First-principles data

## amorphous O75W25, S_O, avg. over sites
HSE06 hybrid DFT results
remark: this method failed its lab check; a learned potential made the glass
double donor level (1+/2+) above Ev: 2.87 eV
double donor level (1+/2+) below Ec: 0.89 eV
donor level (0/1+) above Ev: 1.88 eV
donor level (0/1+) below Ec: 1.88 eV
transition level (0/2+) above Ev: 2.38 eV
transition level (0/2+) below Ec: 1.39 eV

## amorphous O60Y40, holes trapped by the film itself, avg. over sites
r2SCAN meta-GGA results
remark: the same calculation in HSE06 failed its lab check; a learned potential made the glass
double donor level (1+/2+) above Ev: 0.49 eV
donor level (0/1+) above Ev: 0.22 eV
transition level (0/2+) above Ev: 0.36 eV

## amorphous Al40O60, N_i, avg. over sites
r2SCAN meta-GGA results
remark: the same calculation in HSE06 failed its lab check; a learned potential made the glass
donor level (0/1+) above Ev: 0.81 eV
acceptor level (1-/0) above Ev: 1.90 eV
double acceptor level (2-/1-) above Ev: 2.22 eV
triple acceptor level (3-/2-) above Ev: 2.74 eV
transition level (2-/0) above Ev: 2.06 eV
transition level (3-/1-) above Ev: 2.48 eV

## amorphous HfSiO4, Co on Si's site, mean over sites
HSE06 hybrid DFT results
remark: this method failed its lab check; a learned potential made the glass
triple acceptor level (3-/2-) above Ev: 5.60 eV
triple acceptor level (3-/2-) below Ec: 0.34 eV
transition level (1-/1+) above Ev: 1.23 eV
transition level (1-/1+) below Ec: 4.71 eV